Computed values

Within DFT-r2SCAN, 51R-SiC [R3m] (+1.2% uniaxial strain along [0001]) is found to have an average lateral strain of -0.087 %.

MnFe6Ge6 [No. 191] (-2% [11-20] uniaxial strain) was studied in DFT-r2SCAN, where its average lateral strain equals 0.462 %.

Ta2Mo2S7Te [No. 156] (+0.5% [1-100] uniaxial strain) was studied in r²SCAN+D3(BJ), where its average lateral strain equals -0.097 %.

TiIr2Ga [I4/mmm] (-2% uniaxial strain along [001]) was studied in DFT-r2SCAN, where its average lateral strain equals 0.673 %.